Compound & Symmetry & System & Functional & Result \\
\hline
rhombohedral AlSi & R-3m & - & r2SCAN & average volume per atom 21.2 Å^3/atom \\
orthorhombic YHfSnN3 & Pnma & - & r2SCAN+rVV10 & theoretical energy band gap 1.19 eV \\
monoclinic AlV2O4 & C2/m & - & r2SCAN+U & G 92 GPa; modulus of elasticity 241 GPa \\
Mg3Ta2N4 & P21/m & no spin & r2SCAN & formation energy per atom -1.17 eV per atom \\